DFT results

crystal, symmetry, functional, RMS displacement of Te along one axis at 298 K (r2SCAN+rVV10) [Å]
Sr₂OTe, #129, "r2SCAN+rVV10, harmonic", 0.1066